Computed values

r2SCAN meta-GGA run on CsTaNbS4 in Cmm2, #35 finished: V/N = 24.8 A^3/atom
r²SCAN with broken-symmetry determinants run on charge-neutral OV in 3C-SiC with a pair of germanium atoms in cap positions at an applied strain of (+1.5, +1.5, −1.5)% finished: singlet–triplet splitting E(singlet) − E(triplet) = 0.15 eV